{"compound": "YCoBN", "space_group": "#129", "method": "MVS", "density of states within about 0.4 eV of the Fermi level [states/eV per atom]": 0.307}
{"compound": "W2SnS4Se2", "space_group": "P1", "system": "Te substituting for S (site 4 of 4), 1 in 16", "method": "rVV10", "substitution energy [eV]": 0.90}
{"compound": "Sc4Ge2O", "space_group": "#139", "system": "aluminum at the germanium position (AlGe), 1 in 10", "method": "r2SCAN+SOC", "density of states within about 0.4 eV of the Fermi level [states/eV per atom]": 0.744}
{"compound": "(010)-oriented CsLiCdO2 surface", "space_group": "#2", "system": "5.6 Å film", "method": "HSE06 hybrid DFT", "surface energy [J/m²]": 0.44}
{"compound": "MgSc6Ir5", "space_group": "Immm", "system": "(001) surface, 6.9 Å film", "method": "DFT (PBEsol)", "work function [eV]": 3.88}
{"compound": "(101)-oriented Y3Ge2 surface", "space_group": "#127", "system": "7.3 Å film", "method": "DFT (PBEsol)", "density of states within about 0.2 eV of the Fermi level [states/eV per atom]": 1.037}
{"compound": "Ga2Al3N2P3", "space_group": "#1", "method": "HSE06 hybrid DFT", "calculated widest gap near the Fermi level [eV]": 0.759, "calculated gap between filled and empty levels [eV]": 0.759}
{"compound": "(110)-oriented TiHg surface", "space_group": "#123", "system": "12.7 Å film", "method": "r2SCAN meta-GGA", "density of states within about 0.2 eV of the Fermi level [states/eV per atom]": 0.733, "spin polarisation near the Fermi level [%]": 23.12, "largest spin moment on one atom [μB]": 1.525}
{"compound": "Mg3NbIr4", "space_group": "P4/mmm", "system": "Sn substituting for Mg (site 3 of 3), 1 in 12", "method": "SevenNet-0 (machine-learned potential)", "substitution energy [eV]": 0.38}
{"compound": "VIrAl2", "space_group": "#225", "method": "DFT-LDA", "formation energy [eV per atom]": -0.52}
{"compound": "(001)-oriented YScIr surface", "space_group": "#62", "system": "4.3 Å film", "method": "HSE06 hybrid DFT", "density of states within about 0.2 eV of the Fermi level [states/eV per atom]": 0.578}
{"compound": "Ga2Te3 (gallium(III) telluride)", "space_group": "#109", "system": "antimony at the tellurium position (SbTe) (2-fold site), 1 in 18", "method": "r2SCAN meta-GGA", "net spin moment of the cell [μB]": 1, "largest spin moment on one atom [μB]": 0.372}